[r²SCAN] interstitial H in amorphous In-Ga-Zn oxide (In:Ga:Zn = 10:1:1), charge -1, as a hydroxyl whose O is bonded to In at 2.08 Å, In at 2.21 Å, with the next O 1.83 Å from H (remark: a learned potential made the glass; this method's wavenumbers just missed their lab check): ν_O-H (harmonic) = 3366 cm^-1, d_O-H = 0.983 Å, Bader charge of H = 0.60 e
[r²SCAN] amorphous In-Ga-Zn oxide (In:Ga:Zn = 3:1:1), Ga atom (bonded to 6 O; to 4 O without the defect; 2.32 Å from the defect) at interstitial H (charge -1; as a hydroxyl; nearest metals Ga at 2.3 Å, In at 2.5 Å, In at 2.5 Å, In at 2.8 Å and Ga at 2.9 Å) (remark: not checked against measurements; a learned potential made the glass; it may ionize in a larger cell; metals trap two of the electrons, and in HSE06 such forms are almost never as stable as charge +1; includes a lasting rearrangement of the glass; without the cell's charged background, about 0.2 eV higher per unit of positive charge; with the core hole its sign may differ): Ga 1s binding energy shift in the initial-state approximation, relative to the Ga mean in the pristine film = -0.30 eV, defect-induced initial-state shift in the Ga 1s binding energy of the same atom = -0.35 eV
[r²SCAN ΔSCF on r²SCAN+rVV10 geometries] hydroxylated monoclinic HfO2(-111), with 2.3 terminal OH and 2.3 bridging OH per nm², surface Hf atom (bonded to 6 O, and to Br of the adsorbate; 1.9 Å below the adsorbate-free surface's top heavy atom) beside the adsorbed product of the step O-HfBr3* + H2O → O-HfBr2(OH)* + HBr (earlier: HfBr4 binds at O-H and loses Br as HBr), coverage 0.76 per nm² (remark: its lab check passed, but had no case like this; its calibration, in a metal, may not carry over; the product may have lower forms; less sure for a transition metal in a compound): Hf 4f7/2 core-electron binding energy (CEBE) from the adsorbate-free substrate's vacuum level on a scale anchored to one measured line = 21.47 eV
[r²SCAN] TiAl3 (I4/mmm), vacancy-mediated migration of Na, occupying the Al lattice site, associated with a missing Al atom: QTAIM charge of Na in the ground-state configuration = 0.71 e, μ(Na) in the lowest-energy state = 0.0 μ_B, defect relaxation volume in the ground state = 6.4 Å³, closest Na-Ti contact in the lowest-energy structure = 2.81 Å, closest Na-Al contact in the lowest-energy structure = 2.89 Å
[r²SCAN-D4/SMD//B3LYP-D4] the aqueous cleavage of the Si-Ge bond of SiH3-GeH3 (a cluster model of SiGe) by HF2⁻, 3 further explicit waters, etchant at 1 mol/L, associative path (remark: this method missed its lab check): ΔG(separated reactants → reactant complex) at 25 °C = 28.8 kJ mol⁻¹, relative Gibbs energy of TS1 (Si-F formation, 25 °C, separated reactants taken as zero) = 57.1 kJ mol⁻¹, relative Gibbs energy of intermediate 1 (adduct, 25 °C, separated reactants = 0) = 50.9 kJ mol⁻¹, Gibbs free energy of the second intermediate (bond cleaved, new group on the central atom) relative to the separated reactants at 25 °C = 65.2 kJ mol⁻¹, TS3 Gibbs energy vs. free reactants (2 H transfers, 25 °C) = 73.3 kJ mol⁻¹, Gibbs energy ΔG of the post-reactive complex relative to the reactants at infinite separation (25 °C) = -51.8 kJ mol⁻¹
[scalar-relativistic ωB97M-V] an isolated pair of neutral H and Au atoms, lowest electronic state found, relative to the separate atoms (remark: not checked against measurements): pair potential V(r) at r = 0.7 Å = 39.19 eV, pair potential V(r) at r = 0.8 Å = 21.22 eV, pair potential V(r) at r = 0.9 Å = 10.83 eV, pair potential V(r) at r = 1 Å = 4.697 eV, pair potential V(r) at r = 1.1 Å = 1.062 eV, pair potential V(r) at r = 1.2 Å = -1.054 eV
[HISS] wurtzite AlN, C dopant on a N site, M_tot = 2 μ_B at q = +1, M_tot = 1 μ_B at q = 0 (remark: from an extrapolated curve; such barriers missed their lab check, and real ones can be far lower): height of the crossing point above the initial-state minimum in the configuration coordinate diagram, hole capture at q = 0 = 0.03 eV
[PBEsol ΔSCF on r²SCAN+rVV10 geometries] clean (111) surface of iridium, F atom (bonded to C; one of 3 alike) of intact adsorbed CF3COOH, surface coverage 0.98 nm⁻² (remark: not checked against measurements): BE(F 1s) + Φ(adsorbate-free surface) − BE(F 1s, F bonded to C in CF3COOH gas) = -2.04 eV
[LDA] polar orthorhombic (Pca21) Hf0.5Zr0.5O2 with Ti on 6.25% of the cation sites, (001) film at -2% biaxial strain, one quasi-random Hf15Zr15Ti2O64 cell, uniform polarization reversal with the polar and spacer layers swapping roles (remark: the same calculation in r2SCAN+rVV10 missed its lab check; real films switch at far lower fields): intrinsic coercive field from max. dE/dP along the path, forward switching = 15.1 MV/cm, intrinsic coercive field for backward switching, from the steepest slope of the energy path = 15.4 MV/cm
[r²SCAN + Boltzmann transport with a constant mean free path] V3GeN (Cmcm), structure optimized with r2SCAN, axes chosen so that b > c > a (remark: not checked against measurements; a lower, magnetic state may exist): orbital MR (B ⊥ I, Bλ = 100 T nm, three-axis average) = 1.9 %, orbital MR (B ⊥ I, Bλ = 1000 T nm, three-axis average) = 38 %, longitudinal orbital MR ratio [ρ(B) − ρ(0)]/ρ(0) at Bℓ = 100 T nm, three-axis mean = 0.82 %, longitudinal orbital MR ratio [ρ(B) − ρ(0)]/ρ(0) at Bℓ = 1000 T nm, three-axis mean = 16 %
[rev-vdW-DF2] ZnO(10-10)-supported Au_3 (clean surface, wurtzite phase), most favorable adsorption geometry found, cluster unreacted with the surface (remark: the same calculation in r2SCAN+rVV10 missed its lab check; the flat form isn't level): cluster binding energy per atom vs. separated adatoms on the surface (positive = bound) = 0.73 eV, detachment energy of one atom to an isolated adatom = 0.45 eV, energy per atom relative to the bulk metal = 1.16 eV, energy released per atom on forming the adsorbed cluster from free gas-phase atoms (positive if exothermic) = 2.21 eV
[transition-state theory on HSE06-D3(BJ)//r²SCAN+rVV10] non-crystalline SiO2 with 4.1 surface OH groups per square nanometer, reaction O-H* + Ru(chd)(CO)3 → O-Ru(CO)3(chd·H)* (Ru(chd)(CO)3 = tricarbonyl(1,3-cyclohexadiene)ruthenium) at a full inhibitor layer of bis(dimethylamino)dimethylsilane (bound by SiMe2(NMe2)2 + H* → SiC4H12N* + C2H7N; 2.1 per nm²), lateral cell area 1.45 nm², under 10 Pa of gas (remark: not checked against measurements; from a constrained structure, not a true saddle; one patch of a glass that a learned potential made; the slab has a lower form; with estimated vibrations): base-10 logarithm of the unimolecular rate constant from the adsorbed state in s⁻¹ at 250 °C = -33.4